CCSD(T)//ωB97X-D3(BJ) predicts that the vapor-phase reaction of the trimethylenemethane complex Ru(TMM)(CO)₂ with NH₃ yielding RuH(NH₂)(TMM)(CO)₂ (tmm: trimethylenemethane) (remark: the same calculation in ωB97M-V missed its lab check on activation energies; its basis overbinds saddles with such heavy atoms, so the barrier is probably too low) has an activation enthalpy ΔH‡ at 298 K for the singlet pathway from isolated reactants of 78.5 kJ/mol.
r²SCAN-D4//PBE0-D3(BJ) predicts that the gas-phase reaction Si(tBu)(OMe)3 → SiH(OMe)3 + Me2C=CH2 (remark: not checked against measurements) has a single-step enthalpy barrier at 298 K of 318.3 kJ/mol.
PBE0-D3(BJ) gives the gas-phase reaction Pb(NEtMe)2 → PbH(NEtMe) + MeN=CHMe (remark: not checked against measurements) a single-step enthalpy barrier at 298 K of 110.1 kJ/mol and an entropy of activation at 298 K and 1 bar (one step) of 1 J/(mol K).
PBE0-D3(BJ) predicts that the gas-phase reaction AsH2(OEt) → AsH3 + MeCHO (remark: not checked against measurements) has a single-step enthalpy barrier at 298 K of 270.8 kJ/mol and an entropy of activation at 298 K and 1 bar (one step) of 3 J/(mol K).
CCSD(T)//ωB97M-V gives the gas-phase reaction La(NEtMe)3 + H2O → La(NEtMe)2(OH) + HNEtMe (remark: not checked against measurements; the saddle lies below the separated products; the reactants first form a complex; the barrier from the reactants' complex may be much higher) an enthalpy of activation at 298 K (one step, relative to separated reactants) of -79.4 kJ/mol.
CCSD(T)//PBE0-D3(BJ) gives the gas-phase reaction B(OtBu)3 + HF → BF(OtBu)2 + tBuOH (remark: not checked against measurements; the barrier from the reactants' complex may be much higher) an enthalpy of activation at 298 K (one step, relative to separated reactants) of 73.9 kJ/mol.
PW6B95-D3(BJ)//ωB97X-D3(BJ) gives the gas-phase reaction Al(CH3CH(CH3)O)(CH3)2 + cyclo[CH2SiH2CH2SiH2] → Al(CH2SiH2CH2SiH2CH3)(CH3CH(CH3)O)(CH3) (second reactant: a molecular model of a carbosilane ring of two Si; surface modeled: a low-k organosilicate) (remark: not checked against measurements; another of the model's groups binds in the highest saddle, which may lie too low) an activation enthalpy ΔH‡ at 298 K for the singlet pathway from isolated reactants of 80.6 kJ/mol.
ωB97M-V//ωB97X-D3(BJ) predicts that the RuF₄ + HF abstraction channel of the gas-phase H + RuF₅ reaction (remark: this method missed its lab check on activation energies) has an activation enthalpy at 298 K (from separated reactants, quintet path) of -28.9 kJ/mol.
PBE0-D3(BJ) gives the gas-phase reaction Zr(MeCp)(NMe2)3 → Zr(MeCp)H(NMe2)2 + MeN=CH2 (remark: not checked against measurements) a single-step enthalpy barrier at 298 K of 190.2 kJ/mol and an entropy of activation at 298 K and 1 bar (one step) of -29 J/(mol K).
PW6B95-D3(BJ)//ωB97X-D3(BJ) predicts that the gas-phase protolysis Ti(N(CH3)2)4 + NH3 → Ti(N(CH3)2)3(NH2) + HN(CH3)2 (remark: the same calculation in ωB97M-V missed its lab check on activation energies) has an activation enthalpy ΔH‡ at 298 K for the singlet pathway from isolated reactants of 51.3 kJ/mol.
ωB97M-V//ωB97X-D3(BJ) gives the gas-phase insertion SiCl4 + SiH2 → SiH2ClSiCl3 (remark: this method missed its lab check on activation energies) an activation enthalpy ΔH‡ at 298 K for the singlet pathway from isolated reactants of -5.1 kJ/mol.
ωB97M(2)//PBE0-D3(BJ) predicts that the gas-phase reaction ZnMe2 + HF → ZnMeF + CH4 (remark: not checked against measurements; the barrier from the reactants' complex may be much higher) has an enthalpy of activation at 298 K (one step, relative to separated reactants) of 39.9 kJ/mol.